First-principles data

| crystal | space group | theory | remark | energy of formation [eV/atom] | lab value |
|---|---|---|---|---|---|
| Rh2CuAl | Fm-3m | WC | doubtful: it includes the strain energy of another functional's geometry | -0.51 | - |
| tetragonal Ru2CuAl | #123 | MS-PBEl | - | -0.16 | - |
| orthorhombic ordered Nb0.5Ta1.5Ru | #38 | GGA-PBEsol | - | -0.26 | - |
| rhombohedral RbNaPtH2 | #160 | DFT-LDA | - | -0.25 | - |
| tetragonal ReAlSn | #129 | LAK | doubtful: it includes the strain energy of another functional's geometry | 0.08 | - |
| KAg3TiSe4 | P-43m | GAM | - | -0.54 | - |
| cubic MgZnGa | #216 | AM05 | - | -0.03 | - |
| CaTlInCl4 | Cm | GGA-PBEsol | - | -1.56 | - |
| orthorhombic MnFeB2 | #38 | RPA@PBEsol | doubtful: it includes the strain energy of another functional's geometry | -0.39 | - |
| Mg3Zn5S5Te3 | P3m1 | WC | doubtful: it includes the strain energy of another functional's geometry | -0.80 | - |
| monoclinic Ba2Y2O5 | #12 | HSE | - | -3.18 | - |
| tetragonal Ti3Mo3C4N2 | #99 | GGA-PBEsol | - | -0.71 | - |
| rhombohedral In2Al5Sb7 | #160 | AM05 | doubtful: it includes the strain energy of another functional's geometry | -0.07 | - |
| tetragonal Ag2CdSiTe4 | #121 | PET-OMAD-S (machine-learned potential) | - | -0.10 | - |
| rhombohedral CuInTe2 | #160 | r2SCAN-L | doubtful: it includes the strain energy of another functional's geometry | -0.29 | CuInTe2 (I-42d): formation enthalpy -107.1 kJ/mol |
| Ga4NP2Bi | Pmm2 | rev-vdW-DF2 | - | -0.09 | - |
| monoclinic Mg2Zn3CdSe2Te4 | #5 | DFT-LDA | doubtful: it includes the strain energy of another functional's geometry | -0.60 | - |
| tetragonal ordered In0.4Al0.6P | #119 | r²SCAN | - | -0.58 | - |
| monoclinic Zr2VCN | #5 | r2SCAN+SOC | - | -1.01 | - |
| tetragonal Hf2PdSb3 | #115 | rev-vdW-DF2 | - | -0.50 | - |
| CsRb2MgBr5 | Immm | r²SCAN | - | -2.03 | - |
| SrAgIn2Sn | I4mm | OFR2 | doubtful: it includes the strain energy of another functional's geometry | -0.41 | - |
| Cd3HgSTe3 | Pm | GGA-PBEsol | - | -0.34 | - |
| rhombohedral Nd6IrO12 | #148 | GGA-PBEsol | doubtful | -2.96 | - |
| tetragonal Cs2AlCl5 | #123 | r²SCAN | - | -2.09 | - |
| monoclinic MgZnPbSnS4 | #10 | r²SCAN | - | -0.80 | - |
| orthorhombic Mg4SSe2Te | #25 | MS0 | - | -1.31 | - |
| Mn5Ni | P-62m | MACE-MPA-0 (machine-learned potential) | - | -0.04 | - |
| orthorhombic ordered Sn0.75Si0.25 | #51 | r2SCAN+SOC | - | 0.11 | - |
| tetragonal ZrTaNbRu3 | #99 | r2SCAN+rVV10 | - | -0.42 | - |
| trigonal Rb2NaRhBr6 | #164 | r²SCAN | - | -1.51 | - |
| Y3Tl3ZrTe8 | R-3m | PET-OMAD-S (machine-learned potential) | - | -0.99 | - |